DFT (PBE) predicts that beta-Nb2N (P-31m) (-1.2% biaxial strain in the (0001) plane) (remark: doubtful: the k-mesh, or the interpolation on it, may be too coarse) has a density of states N(E) averaged over approximately EF ± 0.2 eV of 0.371 states/eV per atom.
MS2 predicts that LiRuGa2 (Fm-3m) has a density of states N(E) averaged over approximately EF ± 0.2 eV of 0.406 states/eV per atom and an average Fermi velocity of 7.160 10⁵ m/s.
LAK predicts that Ta2VN3 (P-6) (in the Ta2NbN3 lattice) has a density of states N(E) averaged over approximately EF ± 0.2 eV of 0.181 states/eV per atom.
optB88-vdW predicts that CuSe (copper(II) selenide) (P42/mmc) has a density of states N(E) averaged over approximately EF ± 0.2 eV of 0.359 states/eV per atom and an average Fermi velocity of 7.159 10⁵ m/s.
DFT (PBEsol) predicts that NiAs-type nickel bismuthide (biaxial ε∥ = -1.6%, (11-20) plane) has a density of states N(E) averaged over approximately EF ± 0.2 eV of 0.621 states/eV per atom, an energy relative to the unstrained structure of 4.706 meV atom⁻¹ and an average in-plane stress (tensile positive) of -2.556 GPa.
SCAN predicts that PtPdSi2 (Pmn21) (biaxial ε∥ = +1.6%, (100) plane) has a density of states N(E) averaged over approximately EF ± 0.2 eV of 0.237 states/eV per atom.
r2SCAN+D4 predicts that Cu2MgSiO4 (P-3m1) (pressurized to 3 GPa) (remark: doubtful) has a density of states N(E) averaged over approximately EF ± 0.2 eV of 0.301 states/eV per atom.
PBE+D3(BJ) gives VPtTe4 (P2/m) (under uniaxial strain of +0.75% in the [001] direction) a density of states N(E) averaged over approximately EF ± 0.2 eV of 0.568 states/eV per atom, a spin polarisation near the Fermi level of 44.19 %, a maximum local spin moment of 1.611 μB, an energy relative to the unstrained structure of 0.185 meV atom⁻¹ and a uniaxial stress (tension positive) of 0.344 GPa.
PW91 predicts that CoAuNi2Si4 (Pm) has a density of states N(E) averaged over approximately EF ± 0.2 eV of 0.326 states/eV per atom.
DFT (PBEsol) gives a sheet of HfVSe4 a density of states N(E) averaged over approximately EF ± 0.2 eV of 0.457 states/eV per atom, a spin polarisation near the Fermi level of 73.56 % and a maximum local spin moment of 1.132 μB.
DFT (PBEsol) gives BaTi3O6 (P4/mmm) a density of states N(E) averaged over approximately EF ± 0.2 eV of 0.425 states/eV per atom, a spin polarisation near the Fermi level of 61.61 % and a maximum local spin moment of 1.372 μB.
revPBE+D3(BJ) predicts that SnC (tin carbide) (Pnnm) has a density of states N(E) averaged over approximately EF ± 0.2 eV of 0.100 states/eV per atom.
DFT (PBE) gives ZrWMo2N4 (P-3m1) a density of states N(E) averaged over approximately EF ± 0.2 eV of 0.387 states/eV per atom.
DFT (PBE) predicts that rock-salt vanadium carbide has a density of states N(E) averaged over approximately EF ± 0.2 eV of 0.573 states/eV per atom and an average Fermi velocity of 4.600 10⁵ m/s.
DFT (PBE) gives TiVO4 (I-4m2) (started as I-4m2) a density of states N(E) averaged over approximately EF ± 0.2 eV of 0.547 states/eV per atom, a spin polarisation near the Fermi level of 95.22 % and a maximum local spin moment of 0.786 μB.
r2SCAN meta-GGA predicts that Bi2RuAlO6 (P4/mmm) has a density of states N(E) averaged over approximately EF ± 0.2 eV of 0.203 states/eV per atom, a spin polarisation near the Fermi level of -66.52 % and a maximum local spin moment of 0.946 μB.
DFT (PBEsol) predicts that BaNbMnBi2 (I-4m2) has a density of states N(E) averaged over approximately EF ± 0.2 eV of 0.546 states/eV per atom, a spin polarisation near the Fermi level of -39.74 % and a maximum local spin moment of 3.084 μB.
PBE+SOC predicts that TiW2 (I4/mmm) has a density of states N(E) averaged over approximately EF ± 0.2 eV of 0.886 states/eV per atom and an average Fermi velocity of 4.480 10⁵ m/s.
DFT (PBE) predicts that CoNi2Sn6 (Immm) has a density of states N(E) averaged over approximately EF ± 0.2 eV of 0.396 states/eV per atom.
r2SCAN meta-GGA gives YInAl2As4 (P4/mmm) a density of states N(E) averaged over approximately EF ± 0.2 eV of 0.305 states/eV per atom.
rSCAN gives MnNiP (P-62m) a density of states N(E) averaged over approximately EF ± 0.2 eV of 0.611 states/eV per atom, a spin polarisation near the Fermi level of -11.19 % and a maximum local spin moment of 2.939 μB.
DFT (PBE) predicts that Hf2ZrRuN4 (Pmmm) (on the lattice of Hf2TiRuN4) has a density of states N(E) averaged over approximately EF ± 0.2 eV of 0.344 states/eV per atom.
DFT (PBE) gives Ti2PdAu (Pmm2) a density of states N(E) averaged over approximately EF ± 0.2 eV of 1.124 states/eV per atom and an average Fermi velocity of 2.665 10⁵ m/s.
LDA (VWN) gives ordered Hf0.5Zr0.5C (P4/mmm) a density of states N(E) averaged over approximately EF ± 0.2 eV of 0.137 states/eV per atom.
optB88-vdW predicts that Fe7Pt (Cmmm) has a density of states N(E) averaged over approximately EF ± 0.2 eV of 0.904 states/eV per atom, a spin polarisation near the Fermi level of -1.60 % and a maximum local spin moment of 2.683 μB.
r2SCAN meta-GGA gives ordered Ta0.5Nb0.5As0.5P0.5 (Imm2) a density of states N(E) averaged over approximately EF ± 0.2 eV of 0.152 states/eV per atom and an average Fermi velocity of 3.380 10⁵ m/s.
PBE+D3 gives AgPb3 (Pm-3m) (in the AgSb3 lattice) (remark: doubtful: the k-mesh, or the interpolation on it, may be too coarse) a density of states N(E) averaged over approximately EF ± 0.2 eV of 0.415 states/eV per atom and an average Fermi velocity of 8.351 10⁵ m/s.
DFT (PBE) predicts that Hf4BNS2 (P-3m1) (in the Ti4BNS2 lattice) (remark: doubtful) has a density of states N(E) averaged over approximately EF ± 0.2 eV of 0.102 states/eV per atom.
AM05 gives CoCuAl2 (P4/mmm) (+1.5% [100] uniaxial strain, lateral dimensions fixed) a density of states N(E) averaged over approximately EF ± 0.2 eV of 0.488 states/eV per atom, an average Fermi velocity of 4.691 10⁵ m/s, a spin polarisation near the Fermi level of -0.09 % and a maximum local spin moment of 0.307 μB.
DFT-LDA gives ScInTe2H2 (Pmm2) (on the lattice of ScGaTe2H2) (remark: doubtful: the k-mesh, or the interpolation on it, may be too coarse) a density of states N(E) averaged over approximately EF ± 0.2 eV of 0.199 states/eV per atom.
WC gives Pb2FeNbO6 (P4/mmm) a density of states N(E) averaged over approximately EF ± 0.2 eV of 0.240 states/eV per atom, a spin polarisation near the Fermi level of -47.08 % and a maximum local spin moment of 3.585 μB. In the lab, PbFe0.5Nb0.5O3 (alloy, rhombohedral perovskite, R3) shows an ordered moment of 2.55 μB (polycrystal, for Fe, 4.2 K, neutron diffraction).
r2SCAN meta-GGA predicts that TiNbMo2 (Imm2) has a density of states N(E) averaged over approximately EF ± 0.2 eV of 0.821 states/eV per atom and an average Fermi velocity of 4.307 10⁵ m/s.